{"compound": "clean α-Al₂O₃(0001) surface", "system": "surface Al atom (bonded to 3 O, and to N of the adsorbate; 0.4 Å above the adsorbate-free surface's top heavy atom) beside reacted SiH3(NiPr2) (split into C6H16NSi (on Al and O) and H (on Al)), coverage 0.73 per nm²", "method": "r²SCAN ΔSCF on r²SCAN+rVV10 geometries", "remark": "its lab check passed, but had no case like this; other products may be lower", "ΔE_B(Al 2p3/2) relative to the substrate line [eV]": 0.27, "initial-state contribution to the Al 2p3/2 core-level shift relative to the substrate peak [eV]": 0.09, "core-hole screening contribution to the Al 2p3/2 BE shift relative to the substrate signal [eV]": 0.18}